First-principles data

1. triclinic KSnF3 [P-1]: r²SCAN, of the electrons alone, at long wavelengths refraction index 1.628, n_max − n_min 0.081